First-principles data

| formula | symmetry | system | method | remark | result | experiment |
|---|---|---|---|---|---|---|
| trigonal GaAlAs2 | No. 156 | - | PET-MAD-S 1.6 (machine-learned potential) | - | mean atomic volume 22.9 Å³/atom | - |
| alpha-ThSiO4(110) surface | - | slab thickness = 12.6 Å | LDA | - | electron affinity χ 3.15 eV | - |
| orthorhombic MoWGeSi3(010) surface | No. 38 | slab thickness = 4.6 Å | PBE | - | surface energy γ 2.00 J/m^2 | - |
| tetragonal NbVO4(110) surface | No. 109 | slab thickness = 4.7 Å | WC | - | electron affinity χ 4.84 eV | - |
| AlB3N4 | - | ultrathin sheet | PBE | - | average distance from each atom to its closest neighbor 1.502 angstrom; height difference Δz between the highest and lowest atoms 0.000 angstrom; a 5.365 angstrom; mean interatomic distance between boron and its 3 nearest neighbouring atoms 1.496 angstrom; mean interatomic distance between aluminum and its 3 nearest neighbouring atoms 1.715 angstrom | - |
| monoclinic Ga3In2As5 | No. 8 | Pb substituting for In (site 1 of 2), 1 in every 6 substituted | vdW-DF-C09 | doubtful: it includes the strain energy of another functional's geometry | substitutional energy 1.18 eV | - |
| monoclinic SnSi7Ge3C5 | No. 8 | - | LDA | - | mean interatomic distance between germanium and its 4 nearest neighbouring atoms 2.317 angstrom; mean interatomic distance between carbon and its 4 nearest neighbouring atoms 1.989 angstrom | - |
| monoclinic NbTaHf2C4(010) surface | No. 12 | slab thickness = 6.4 Å | AM05 | - | mean density of states in a window of roughly ±0.2 eV centred on EF 0.414 states/eV per atom | - |
| 3C-SiC | No. 216 | In substituting for Si, 1 in every 16 substituted | PBEsol | - | calculated widest DOS gap near the Fermi level EF 1.281 eV; calculated ε(lowest unoccupied) − ε(highest occupied) 0.000 eV | undoped SiC (beta, F-43m): band gap 2.4 eV |
| trigonal ZnCdMg2O4 | No. 156 | neutral Mg monovacancy (site 2 of 2), 32-atom simulation cell | PBEsol | - | mean outward displacement of first-shell atoms from the defect site 0.206 angstrom; greatest distance moved by any host atom 0.264 angstrom | - |
| ferroelectric orthorhombic ZrO2 | - | Nb substituting for Zr, 1 in every 8 substituted | PBEsol | doubtful | maximum spin magnetic moment on a single atom 0.615 Bohr magnetons | - |
| monoclinic Al3Mo3Si2Ge | No. 5 | - | LAK | - | mean density of states in a window of roughly ±0.4 eV centred on EF 0.421 states/eV per atom | - |
| trigonal Mg2Au3(0001) surface | No. 164 | slab thickness = 16.8 Å | r2SCAN | doubtful | mean density of states in a window of roughly ±0.2 eV centred on EF 0.357 states/eV per atom | - |
| Cu | Fm-3m | (110) surface, 14.2 Å film | PBE+D3 | - | mean density of states in a window of roughly ±0.2 eV centred on EF 0.297 states/eV per atom | - |
| tetragonal ZrHfC2(110) surface | No. 123 | slab thickness = 4.7 Å | PBE | doubtful | mean density of states in a window of roughly ±0.2 eV centred on EF 0.080 states/eV per atom | - |
| rhombohedral In8PN3As4 | No. 160 | - | r2SCAN | - | calculated E_gap 0.00 eV | - |
| zincblende InN(110) surface | - | slab thickness = 8.8 Å | LDA | - | surface energy γ 1.65 J/m^2 | - |
| hexagonal SnCu3 | No. 194 | - | PBEsol | - | a 5.492 angstrom; c-axis length 4.236 angstrom; crystallographic density Dx 9.284 g/cc; average distance from each atom to its closest neighbor 2.601 angstrom; shortest interatomic contact 2.565 angstrom | SnCu3 (phase not stated): density 8.9 g/cm³ (298 K) |
| MoSi2-type Hf2Cu | I4/mmm | (100) surface, 7.8 Å film | PBEsol | - | surface energy γ 2.28 J/m^2 | - |
| Lu2TaNbO8 | I-4m2 | - | PBE | - | formation enthalpy -3.11 eV per atom | - |
| Al6PAs5 | Cm | neutral As vacancy (site 3 of 5), 24-atom cell, from the pure elements | PET-MAD-S 1.6 (machine-learned potential) | - | formation enthalpy 4.12 eV | - |
| trigonal CuAg(11-20) surface | No. 156 | slab thickness = 6.9 Å | PBEsol | - | mean density of states in a window of roughly ±0.2 eV centred on EF 0.288 states/eV per atom | - |
| HgZn3Te3Se | Cm | - | PBEsol | - | formation enthalpy -0.36 eV per atom | - |
| monoclinic W2VSi6 | No. 12 | - | PBEsol | - | bulk modulus K 217 GPa | - |